Calculated properties

GGA-PBEsol gives orthorhombic MgGa (space group Cmmm) a density of electronic states g(E) within roughly 0.4 eV on either side of the Fermi level of 0.346 states/eV per atom.
GGA-PBEsol predicts that monoclinic CuBi2CrO6 (space group C2/m) has a density of electronic states g(E) within roughly 0.4 eV on either side of the Fermi level of 0.361 states/eV per atom, a spin polarisation of the electronic states near the Fermi level of 74.53 % and a maximum local spin moment of 1.596 μB.